formula; system; theory; remark; total Bader charge of the atoms that came from the gas (at the transition state) [e]
diamond(100)-(2×1):H, one H per dimer carbon atom; etch step (*C)2(*CH)CH + HCl(g) → (*C)2CHCl + *CH2 (HCl breaking the C-C dimer bond), simulation box with 1.01 nm² in-plane area; r2SCAN+rVV10; "the saddle covers only a later part of the step; charges from the smooth valence density"; -0.56